Simulation summary

## O vacancy in low-density a-InGaZnO4 (density 5.53 g/cm³), simulation cell of 168 atoms, sample ID 1, Fermi level at the conduction band bottom, energies vs. ½O2
r2SCAN results
remark: a learned potential made the glass; not checked against measurements
ΔEf(min) + ΔEm(long-range) for charge state +2: 3.69 eV

## gas-phase dissociation GeMe3(OMe) → GeMe3 + OCH3
B2GP-PLYP-D3(BJ)//ωB97X-D3(BJ) results
remark: not checked against measurements
BDE at 0 K: 4.05 eV

## amorphous indium gallium zinc oxide with an atomic ratio of In:Ga:Zn = 4:1:1, O atom (bonded to 2 In and 2 Zn at 1.97 to 2.14 Å), quenched, defect-free, sample ID 3
r2SCAN with semicore states results
remark: such values missed their lab check; a learned potential made the glass
¹⁷O quadrupolar coupling constant C_Q: -1.31 MHz

## isolated neutral O–Bi atom pair, lowest-energy electronic solution found, interaction potential in units of the bare nucleus–nucleus Coulomb energy
scalar-relativistic r2SCAN results
remark: not checked against measurements
Coulomb screening factor for atoms 0.5 Å apart: 0.0557
Coulomb screening factor for atoms 0.6 Å apart: 0.0375
Coulomb screening factor for atoms 0.7 Å apart: 0.0257
Coulomb screening factor for atoms 0.8 Å apart: 0.0178

## O at the Σ5 (210)[001] symmetric tilt grain boundary in fcc Cu, one solute atom per 0.86 nm²
RPBE results
remark: only its sign in r2SCAN was checked against measurements
Rice-Wang strengthening energy per solute atom (positive = strengthening, negative = embrittling), solute in its most stable site on either fracture surface: -0.98 eV

## the gas-phase dissociation PH2(iPr) → PH(iPr) + H
B2GP-PLYP-D3(BJ)//ωB97X-D3(BJ) results
remark: not checked against measurements
BDE at 0 K: 3.34 eV

## the reaction SiH3OC(CH3)(CHC(CH3)(O))* → acac* + SiH3* on Si-terminated NiSi2(111), acac: acetylacetonate
harmonic transition-state theory on optB88-vdW//rev-vdW-DF2 results
remark: the same calculation in rev-vdW-DF2 missed its lab check on barriers; a lower, chelated state may have been missed
log10 k_fwd (s⁻¹) at 200 °C: 3.7
log10 k_fwd (s⁻¹) at 300 °C: 5.5
log10 k_fwd (s⁻¹) at 400 °C: 6.7

## gaseous trichloro(methyl)silane (SiMeCl3), Cl atom (bonded to Si; one of 3 alike), isolated molecule
r2SCAN on r2SCAN+rVV10 geometries results
Bader charge on Cl in the ground state: -0.75 e
final-state Bader charge of Cl, including the core-hole charge: 0.04 e

## the gas-phase dissociative electron attachment e⁻ + AsH(NHMe)2 → As(NHMe)2 + H⁻
B2GP-PLYP-D3(BJ)//ωB97X-D3(BJ) results
remark: not checked against measurements
reaction threshold energy from thermochemistry at 0 K: 2.34 eV

## gas-phase reaction cyclo[C(CH2CH3)CH2CH2CH2CH2CH] → cyclo[C(CHCH2)CH2CH2CH2CH2CH] + H2
optB88-vdW//PBE0-D3(BJ) results
remark: not checked against measurements
reaction enthalpy ΔrH at T = 298 K: 93.4 kJ mol⁻¹

## gaseous CaCl2
PBE0-D3(BJ) results
Ca-L bond length (L bound through Cl): 2.451 Å
IAO atomic charge at the Ca centre: 1.82 e
q(Ca) of the central atom from Bader analysis: 1.63 e

## antipolar o-phase of HfO2 with space group P 2_1/b 2_1/c 2_1/a (Pbca), on a (111) polar-phase template at -3% epitaxial strain, each phase in its own minimum-energy orientation
PBEsol results
remark: not checked against measurements
computed energy gap: 4.29 eV

## the reaction WHOF3* + H* → WOF3* + H2* on W(110)
rev-vdW-DF2 results
remark: this method puts whole depositions too far uphill
surface reaction energy ΔE, each adsorbate in its own cell: 0.09 eV

## amorphous indium zinc oxide with an atomic In:Zn ratio of 1:3, Zn atom (bonded to 4 O; 3.62 Å from the defect) at an O vacancy holding two H (charge 0; as two H on metals; the missing O was bonded to 3 In and 1 Zn; nearest metals In at 2.1 Å, Zn at 2.1 Å, In at 2.2 Å, In at 2.6 Å and Zn at 2.9 Å)
HSE06 on r2SCAN geometries results
remark: such values missed their lab check; a learned potential made the glass
C_Q(⁶⁷Zn): -18.9 MHz

## CH3I surface species on a TaSi2(10-12) slab with silicon termination
optB88-vdW//rev-vdW-DF2 results
remark: the same calculation in rev-vdW-DF2 missed its lab check on binding energies
harmonic Gibbs free energy of adsorption at 10 Pa and 200 °C: 0.52 eV
harmonic Gibbs free energy of adsorption at 10 Pa and 300 °C: 0.75 eV
harmonic Gibbs free energy of adsorption at 10 Pa and 400 °C: 0.97 eV

## first transition state in the aqueous cleavage of the Si-O bond of Si(NH2)2(OH)-OSiH3 (a cluster model of silicon oxynitride) by water, 3 further explicit waters, in pure water, associative path; at this point: Si-O forms and 2 H transfers
B3LYP-D4/C-PCM results
Si(central)–O(leaving) bond length: 1.656 Å
abs(ν_imag): 950 cm^-1
silicon–oxygen separation along the forming bond: 1.983 Å
angle between the incoming and leaving groups at the reaction center: 89 deg